## RbIF (I4/mmm, tetragonal), with the lattice vectors of CsIF
DFT-HSE06 results
calculated bandgap: 2.8 eV

## C54 RuAl2, (001) plane strained biaxially by +2%, remaining dimensions unchanged
optB86b-vdW results
E_strained − E_unstrained: 12.84 meV atom⁻¹
average in-plane stress (tensile positive): 7.107 GPa

## YTeF (P63/mmc, hexagonal), +3.6% uniaxial strain parallel to [11-20]
MS-PBEl results
calculated bandgap: 0.7 eV

## AgCu2Cl4 (P-42m, tetragonal), 1 GPa
DFT-r2SCAN results
electronic DOS in a window of about ±0.2 eV centered on the Fermi energy: 1.047 states/eV per atom